Computed values

r2SCAN predicts that Tb8P2Se7 (space group P-31m) has an absolute reflectance anisotropy between polarizations at 555 nm of 1 points.
r2SCAN gives Ti7O9N2 (space group C2/m) (wavelength: 555, thickness: 200) an absolute reflectance anisotropy between polarizations at 555 nm of 3 points.
r2SCAN predicts that Zr6Mg2CN7 (space group Fm-3m) has an absolute reflectance anisotropy between polarizations at 555 nm of 0 points.
r2SCAN gives NbSc5N6 (space group C2/m) an absolute reflectance anisotropy between polarizations at 555 nm of 1 points.
r2SCAN predicts that K2GeH2 (space group P-1) has an absolute reflectance anisotropy between polarizations at 555 nm of 28 points.
r2SCAN gives Al2CuS4 (space group Fd-3m) an absolute reflectance anisotropy between polarizations at 555 nm of 0 points.
r2SCAN gives Mg13GeO12 (space group R-3m) an absolute reflectance anisotropy between polarizations at 555 nm of 22 points.
r2SCAN+rVV10 gives MgLa2S3 (space group P-3m1) an absolute reflectance anisotropy between polarizations at 555 nm of 53 points.
PBEsol gives Hf7C5Cl4 (space group P-3m1) (wavelength: 555, thickness: 200) an absolute reflectance anisotropy between polarizations at 555 nm of 1 points.
r2SCAN gives ZnCu3S3Cl (space group R3m) an absolute reflectance anisotropy between polarizations at 555 nm of 28 points.
r2SCAN+rVV10 gives Sc4CaSe4I2 (space group P-3m1) an absolute reflectance anisotropy between polarizations at 555 nm of 32 points.
r2SCAN gives Sc3Pr2S6 (space group C2/m) an absolute reflectance anisotropy between polarizations at 555 nm of 4 points.
r2SCAN predicts that Ti2O2N (space group C2/m) has an absolute reflectance anisotropy between polarizations at 555 nm of 35 points.
r2SCAN gives ZrHfCaN3 (space group P3m1) an absolute reflectance anisotropy between polarizations at 555 nm of 0 points.
r2SCAN gives Cs2GeH3 (space group P3m1) an absolute reflectance anisotropy between polarizations at 555 nm of 2 points.
r2SCAN predicts that SnAl2Cu13S16 (space group Pmm2) has an absolute reflectance anisotropy between polarizations at 555 nm of 1 points.